Calculated properties

Crystal & Space group & Case & Theory & Result \\
\hline
nickel gallium silicide Ni$_{2}$GaSi & P4/mmm, #123 & (110) face, film thickness 3.9 Å & MS-PBEl & density of states within about 0.2 eV of the Fermi energy 0.401 states/eV per atom \\
ZrMoSeTe$_{3}$ & P3m1, #156 & - & r2SCAN+rVV10 & length of lattice vector a 3.678 angstrom; length of lattice vector c 13.84 angstrom \\